When a neutral vacant actinium site in trigonal AcFeH6Na (P3m1) (54-atom supercell, elemental reference states) is calculated with r²SCAN, the defect formation energy is 5.18 eV.